Calculated properties

Q: What does r2SCAN+DMFT at 600 K with no U on the anions give for Ni₂Ge₃O₈ (C2/m)?
A: The DMFT absorption coefficient at 633 nm is 0.0 per μm.